DFT results

* Mg2GeO4 [Fd-3m], at 9 GPa: DFT (PBEsol) unit-cell parameter a 8.131 Å, density 4.578 g/cc, average nearest-neighbor distance 1.843 Å, shortest bond length from Mg to its first coordination sphere 2.027 Å, first-shell Mg bond distance (max.) 2.027 Å, relative change in volume ΔV/V0 -4.647 % [experimental value: Mg2GeO4 (spinel, Fd-3m) at ambient pressure: a = 8.225 Å; Mg2GeO4 (spinel, Fd-3m) at ambient pressure: density = 4.389 g/cm³ (single crystal, 298 K)]